First-principles data

Stillinger-Weber (force field) predicts that ordered Zn0.25Hg0.75S (P-43m) has an energy of mixing ΔE_mix (reference states: ZnS and HgS, both in space group F-43m) of 12.43 meV per atom.

WC predicts that ordered Zn0.5Hg0.5S (P-4m2) (remark: doubtful: it includes the strain energy of another functional's geometry) has an energy of mixing ΔE_mix (reference states: ZnS and HgS, both in space group F-43m) of 18.43 meV per atom.